1. (0 0 1) ZrIr surface [Cmcm], outermost layer ZrIr, subsurface ZrIr: r2SCAN mean tensile surface stress (τ_11 + τ_22)/2 3.7 N/m
2. PbxMg1−xS (x = 0.491) [Fm-3m], substitutionally disordered alloy: HSE06 theoretical E_gap with SO coupling 1.65 eV
3. PuVBr6 [C2/m]: r2SCAN+U+rVV10 saturation magnetic polarisation J_s 0.34 T, P(E_F) 100 %
4. (1 3 1) LiLa4NiO8 surface [Cmmm], outermost layer half a plane of O, subsurface 2 La, from the bulk band edges: r2SCAN+U EA 3.44 eV